CaTeMoO6 in P-421m
functional: rev-vdW-DF2
median optical transition energy: 6.523 eV

Y3PtPd2In3(10-10) surface in P-62m, 19.7 Å thick
functional: MACE-MPA-0 (machine-learned potential)
surface energy σ: 1.11 J/m²

Mg2CdY3Cu3 in Amm2
functional: HSE06
incompressibility: 62 GPa

monoclinic InVO4 in C2/m, Ir substituting for V (site 1 of 2), 1 in 4
functional: r²SCAN
total spin moment per cell: 2 μ_B

Fe2Pd6Au in Fmmm, (010) surface, 11.4 Å film
functional: r²SCAN
mean nearest-neighbour (NN) spacing: 2.654 Å
geometric slab thickness excluding atomic radii: 9.467 Å
shortest interatomic distance: 2.607 Å

Bi4S2TeSeCl4 in Cm
functional: rev-vdW-DF2
me*: 0.55 m0

BaSi in Pnma
functional: HSE06
calculated bandgap: 0.00 eV

TiMoC2 in R-3m
functional: PBEsol
mean atomic volume: 9.9 Å^3/atom

Mg2Zn5Hg3S6Se4 in C2
functional: r²SCAN
mean atomic volume: 23.2 Å^3/atom

HfNb4MoN6 in R3, point defect C_N (site 1 of 2), 16.7% C doping
functional: vdW-DF2
mean density of states in a window of roughly ±0.4 eV centred on EF: 0.295 states/eV per atom

Hf4Sb2AsP(11-20) surface in P-3m1, 9.5 Å thick
functional: r²SCAN
mean density of states in a window of roughly ±0.2 eV centred on EF: 0.362 states/eV per atom

CuSO4 in P21/m, sheet, 2 layers
functional: r2SCAN+D4
remark: not the ground state; doubtful
directionally averaged hole effective mass (harmonic mean): 3.370 m0

In2AlBSb4 in P1, neutral point defect In_Al, 32 atoms/cell
functional: r²SCAN
mean density of states in a window of roughly ±0.4 eV centred on EF: 0.072 states/eV per atom

AgGaSTe in Cc
functional: PBEsol
incompressibility: 58 GPa

Zr3VIn2C2(11-20) surface in P3m1, 4.9 Å thick
functional: r²SCAN
mean density of states in a window of roughly ±0.2 eV centred on EF: 0.690 states/eV per atom

Au7CdAg2 in C2/m
functional: r²SCAN
mean atomic volume: 17.7 Å^3/atom

Rh3GeBi2 in Cm, Cd substituting for Bi, 1 in 12
functional: r²SCAN
lattice constant a: 6.752 Å
cell parameter along the b axis: 11.67 Å
c-axis lattice parameter: 5.743 Å
mean dopant–neighbour distance over the 5 closest atoms: 2.800 Å
change in average atomic volume: -0.710 %

hexagonal FeNiGe
functional: PET-OMat-S (machine-learned potential)
remark: not the ground state
mean atomic volume: 12.1 Å^3/atom

CrTiHfN3(11-20) surface in P3m1, 9.2 Å thick
functional: MACE-MPA-0 (machine-learned potential)
remark: not the ground state
surface energy σ: 2.19 J/m²

BaAgF5 in P-1, neutral point defect V_F (site 3 of 5), 28 atoms/cell
functional: HSEsol
remark: doubtful: a label or description may not fit the structure that was computed
calculated widest gap in the density of states around EF: 3.309 eV
calculated ε(lowest unoccupied) − ε(highest occupied): 1.792 eV
maximum local spin moment: 0.619 μ_B

rutile GeO2 in P42/mnm, point defect Li_Ge, 1/8 substitution
functional: MACE-MPA-0 (machine-learned potential)
substitution energy E_sub: 4.94 eV

In2Ga5P2As5 in P1, point defect Al_In (next to 4 As), 1/4 substitution
functional: WC
remark: doubtful: it includes the strain energy of another functional's geometry
substitution energy E_sub: -0.58 eV

MgCu3Zn2, (10-10)-oriented film, ca. 11 Å thick, outermost copper exchanged for silver
functional: r²SCAN
work function Φ: 4.24 eV

CsRbCd2P2 in P-3m1, point defect Ge_P, 1/8 substitution
functional: LDA
remark: doubtful
total spin moment per cell: 0.443 μ_B
maximum local spin moment: 0.179 μ_B